Simulation summary

A sheet of SnGeBi₄Te₈ (+2% uniaxial strain in its plane, at right angles to a shortest lattice vector) was studied in PBEsol (remark: doubtful: the k-points may have missed a band edge, or a crossing of bands), where its ionization potential equals 5.2 eV. A sheet of ZnGeBr₆ was studied in HSE06@PBE, where its ionization potential equals 7.8 eV. Within HSEsol, a sheet of vanadium disulfide (on the lattice of MoS2) is found to have an ionization potential of 6.7 eV. Within WC, a sheet of thallium(I) oxide is found to have an ionization potential of 4.9 eV. A sheet of MoSSe was studied in r2SCAN (remark: doubtful), where its ionization potential equals 6.2 eV. Within PBE, a sheet of SnPtSe₂S₂ (+3% biaxial strain in its plane) is found to have an ionization potential of 5.7 eV. A sheet of GeBiSbTe₄ was studied in r2SCAN (remark: doubtful), where its ionization potential equals 5.3 eV. A sheet of SnGeSeTe was studied in r2SCAN (remark: doubtful), where its ionization potential equals 4.5 eV. Within LDA, a sheet of GeSb₂Se₄ (remark: doubtful) is found to have an ionization potential of 5.8 eV. Within HSE06, a sheet of InSbSeTe₂ (on the lattice of BiSbSeTe2) is found to have an ionization potential of 5.4 eV. Within r2SCAN, a sheet of germanium selenide is found to have an ionization potential of 4.6 eV. Within HSE06, a sheet of Ge2NBr is found to have an ionization potential of 5.3 eV. Within LDA, a sheet of Hf₂TiS₆ (hafnium titanium sulfide) (+1% biaxial strain in its plane) is found to have an ionization potential of 6.3 eV. Within HSE06@PBE, a sheet of ordered W₀.₅Mo₀.₅Se₂ (on the lattice of WMoS4) is found to have an ionization potential of 5.2 eV. Within HSE06, a sheet of Sb2Te3 (-3% biaxial strain in its plane) is found to have an ionization potential of 4.7 eV. Within revPBE, a sheet of zirconium nitride bromide (on the lattice of ZrNCl) is found to have an ionization potential of 6.1 eV. A sheet of ZrSnS₄ (zirconium tin sulfide) was studied in AM05, where its ionization potential equals 6.5 eV. Within PBE, a sheet of SnSe (on the lattice of GeSe) is found to have an ionization potential of 4.0 eV. Within PBEsol, a sheet of ordered W₀.₅Mo₀.₅S₂ (+1.5% biaxial strain in its plane) is found to have an ionization potential of 5.8 eV. A sheet of SnS2 was studied in LDA, where its ionization potential equals 6.9 eV. A sheet of ordered TiS₁.₅Se₀.₅ was studied in r²SCAN+rVV10, where its ionization potential equals 5.7 eV. Within PW91, a sheet of ordered Cd₀.₅Zn₀.₅Cl₂ is found to have an ionization potential of 7.9 eV. A sheet of PbSnO₂ (lead tin oxide) (+0.5% uniaxial strain in its plane, at right angles to a shortest lattice vector) was studied in MS2, where its ionization potential equals 4.8 eV. A sheet of platinum ditelluride (+2% biaxial strain in its plane) was studied in PBEsol, where its ionization potential equals 4.9 eV. Within r2SCAN, a sheet of arsenic selenide (remark: doubtful: it relaxed to a cell whose proportions differ from the given one's by over 8%) is found to have an ionization potential of 5.8 eV. Within revTPSS, a sheet of indium monosulfide (+1.6% biaxial strain in its plane) is found to have an ionization potential of 6.4 eV. Within HSE06@PBE, a sheet of Al₆TeS₂Se₃ (remark: doubtful) is found to have an ionization potential of 6.3 eV. A sheet of ordered InSe₀.₅S₀.₅ (+1.2% uniaxial strain along a shortest lattice vector) was studied in PBE+D3 (remark: doubtful), where its ionization potential equals 6.1 eV. Within r2SCAN, a sheet of GeSb₂SeTe₃ (remark: doubtful) is found to have an ionization potential of 5.2 eV. A sheet of lithium bromide was studied in revTPSS, where its ionization potential equals 7.4 eV. Within optB88-vdW, a sheet of HfZrS2Se2 (+1% biaxial strain in its plane) (remark: doubtful) is found to have an ionization potential of 6.2 eV. Within PBEsol+D3+SOC, a sheet of InSbTe₃ (remark: doubtful) is found to have an ionization potential of 4.7 eV.